La1 Pt2 Zn4 (P4_2/mnm) by r²SCAN => Re(ε) at 633 nm -8.1, absorptive part ε_2 of the complex permittivity for 633 nm light 19